Computed values

With GW (G0W0@PBEsol), we obtain for B1 titanium(IV) carbide an average DOS within approximately ±0.4 eV of the Fermi level of 0.098 states/eV per atom.
With r²SCAN, we obtain for Y substituting for Hf in ScHf2Pt9 (space group P4/mmm) (1 in 8) an average DOS within approximately ±0.4 eV of the Fermi level of 0.389 states/eV per atom.
With GGA-PBEsol, we obtain for a neutral Au-on-Ag antisite defect (11-fold site) in Au4Ag7 (space group P-6m2) (33-atom cell) an average DOS within approximately ±0.4 eV of the Fermi level of 0.277 states/eV per atom.
Calculations on TaW3 (space group P4/mmm) with HSE yield an average DOS within approximately ±0.4 eV of the Fermi level of 0.329 states/eV per atom.